Calculated properties

AM05 predicts that tetragonal Pb2SSe (P4/mmm, No. 123) has a ΔE relative to Pmm2 of 0.00 meV/atom.
r2SCAN meta-GGA gives Ta2O5 (I4/mmm) a ΔE relative to Pmm2 of 135.1 meV/atom.